Q: What does HISS+SOC give for TlCdRhCl$_6$ (P312, No. 149)?
A: The calculated E$_g$^dir is 4.016 eV, the harmonic mean of the directional hole effective masses is 3.343 m_0, the G$_{Hill}$ is 8.29 GPa, the Young's modulus (Voigt–Reuss–Hill average) is 22.02 GPa, the single-crystal elastic constant C11 is 44.09 GPa and the single-crystal elastic constant C12 is 23.44 GPa.

Q: What does DFT-LDA give for Ba$_3$SrNb$_2$O$_9$ (P$\bar{3}$m1, No. 164)?
A: The calculated E$_g$^dir is 3.061 eV.

Q: What does HSE06 hybrid DFT give for Ba2LuSbO6 (R-3m) (on the lattice of Ba2LuBiO6)?
A: The calculated E$_g$^dir is 4.729 eV.

Q: What does HSE06 hybrid DFT give for rhombohedral MoS$_2$?
A: The calculated E$_g$^dir is 2.158 eV.

Experiment gives unstrained SrO (NaCl structure, Fm-3m) a smallest direct gap of 5.79 eV (2 K, at X).
Task: estimate the MS2 result for NaCl-type SrO ((110) in-plane biaxial strain of +1.2%).
Answer: calculated E$_g$^dir 3.676 eV

Q: What does HSE06 hybrid DFT give for MgLa2HfO6 (R3)?
A: The calculated E$_g$^dir is 6.438 eV and the harmonic mean of the directional hole effective masses is 1.080 m_0.

Q: What does HSE06 hybrid DFT give for LuAgSSe (R$\bar{3}$m, No. 166)?
A: The calculated E$_g$^dir is 2.360 eV and the harmonic mean of the directional hole effective masses is 0.975 m_0.

Q: What does HSE06 hybrid DFT give for Ca$_2$SrCl$_6$ (P$\bar{6}$2m, No. 189)?
A: The calculated E$_g$^dir is 6.132 eV.